Calculated properties

Compound; Symmetry; Case; Theory; Remark; Result
3C-CSi; No. 216; H interstitial (H_i), 3C polytype, charge +1, Cs symmetry, local vibrational mode: the 2nd highest of 2, a bend or wag of H across its bond to C; r²SCAN; -; "mode kinetic energy fraction on the defect H 0.76; kinetic energy distribution (KED) fraction for one silicon atom 1.78 Å from the defect's hydrogen 0.10; kinetic energy distribution (KED) fraction for one carbon atom 1.11 Å from the defect's hydrogen 0.04; angle of the mode eigenvector to a ⟨100⟩ axis at the defect's hydrogen atom 25 deg"
ordered Hf0.5Zr0.5O2; No. 7; Y-H pair (Y_Hf–H_i), polar orthorhombic phase, Hf and Zr in alternate (001) planes, charge 0, C1 symmetry, local vibrational mode: the 2nd highest of 2, a bend or wag of H across its bond to O; r²SCAN; -; "mode kinetic energy fraction on the defect H 0.92; fraction of the mode's kinetic energy on one O atom 0.97 Å from the defect H atom 0.04"
alpha-quartz O2Si; -; C-N pair (C_Si–N_O), charge -1, C1 symmetry, local vibrational mode: the 2nd highest of 4, in a phonon gap; r²SCAN; the structure may be metastable in r2SCAN; "mode kinetic energy fraction on the defect C 0.34; kinetic energy distribution (KED) fraction for one silicon atom 1.63 Å from the defect's nitrogen 0.18; mode kinetic energy fraction on the defect N 0.16; fraction of the mode's kinetic energy on one O atom 1.45 Å from the defect C atom 0.06; fraction of the mode's kinetic energy on one O atom 1.46 Å from the defect C atom 0.05; fraction of the mode's kinetic energy on one O atom 1.49 Å from the defect C atom 0.03"
GaN; -; Cd-H pair (Cd_Ga–H_i), charge 0, Cs symmetry, local vibrational mode: the 2nd highest of 4, a bend or wag of H across its bond to N; r²SCAN; -; "mode kinetic energy fraction on the defect H 0.97; angle between the c axis and the displacement of the defect H atom 20 deg"
InGaZnO4; P2/m; Si on Ga's site next to Si on Ga's site, Ga and Zn ordered in rows, charge +2, Ci but nearly C2h symmetry, local vibrational mode: the 4th highest of 8; r²SCAN; -; "mode kinetic energy fraction on the second of the defect's two Si atoms 0.20; fractional contribution of one of the defect's two silicon atoms to the kinetic energy of the mode 0.19; highest single-atom kinetic energy fraction of the mode among 6 O neighbors at 1.66 Å from the defect Si atom 0.10; mode kinetic energy fraction on O at 1.66 Å from the defect Si atom (2nd highest value among 6 such neighbors) 0.10; mode kinetic energy fraction on O at 1.66 Å from the defect Si atom (3rd highest value among 6 such neighbors) 0.09; 4th largest fractional contribution to the kinetic energy of the mode among the 6 oxygen atoms 1.66 Å from the defect's silicon atom 0.09"
monoclinic ZrO2; P21/c; C on O's site next to C on O's site, charge +2, at a 3-fold site of O, C1 symmetry, local vibrational mode: the only one, mainly a stretch of C-C; r²SCAN; the structure may be metastable in r2SCAN; "mode kinetic energy fraction on the second of the defect's two C atoms 0.50; fractional contribution of one of the defect's two carbon atoms to the kinetic energy of the mode 0.50"
α-Al2O3; R-3c; interstitial H, charge -1, S6 symmetry, local vibrational mode: the 2nd highest of 2, a bend or wag of H across its bonds to Al and Al, 2-fold degenerate; r²SCAN; -; mode kinetic energy fraction on the defect H 0.94
C; No. 227; B-H pair (B_C–H_i), charge 0, C1 but nearly Cs symmetry, local vibrational mode: the 2nd highest of 3; r²SCAN; -; "mode kinetic energy fraction on the defect H 0.83; kinetic energy distribution (KED) fraction for one carbon atom 1.13 Å from the defect's hydrogen 0.10; mode kinetic energy fraction on the defect B 0.06; angle of the mode eigenvector to a ⟨111⟩ axis at the defect's hydrogen atom 8 deg"